At the r2SCAN+D3(BJ) level, monoclinic RbTaSI4 [#5] (remark: doubtful) shows a hole mass (harmonic mean over directions) of 1.260 m_e.

According to rev-vdW-DF2, hexagonal Ca3SeC3 [#187] has a hole mass (harmonic mean over directions) of 0.576 m_e, a shear modulus (Hill average) of 30.92 GPa, a Young's modulus (Hill average) of 79.47 GPa, an elastic constant C11 of 113.7 GPa and an elastic constant C12 of 60.47 GPa.

According to MGGAC, rhombohedral YCd2BiO6 [#146] has a hole mass (harmonic mean over directions) of 3.328 m_e.

According to N12, monoclinic BiPTe2I2 [#6] has a hole mass (harmonic mean over directions) of 1.127 m_e.

At the hybrid DFT (HSE06) level, MgHg3SeTe3 [R3m] (remark: doubtful: the gap is so narrow that the bands may be inverted) shows a hole mass (harmonic mean over directions) of 0.062 m_e.

At the SOGGA11 level, AgCuZnSiSe4 [I-4] shows a hole mass (harmonic mean over directions) of 0.295 m_e.

At the DFT (r2SCAN) level, NiNbVO6 [P1] (remark: doubtful) shows a hole mass (harmonic mean over directions) of 1.562 m_e.

According to DFT (PBEsol), trigonal Sr2CN2F2 [#164] (remark: doubtful) has a hole mass (harmonic mean over directions) of 5.954 m_e.

According to TASK, cubic Cs2RbRhCl6 [#225] has a hole mass (harmonic mean over directions) of 5.664 m_e.

According to AK13, trigonal CsTaTeO6 [#149] has a hole mass (harmonic mean over directions) of 2.817 m_e.

At the r2SCAN+D4 level, Rb2TeS2 [Cmc21] shows a hole mass (harmonic mean over directions) of 1.571 m_e.

At the DFT-LDA level, orthorhombic ordered Rb0.75K0.25H [#65] (remark: doubtful) shows a hole mass (harmonic mean over directions) of 0.559 m_e.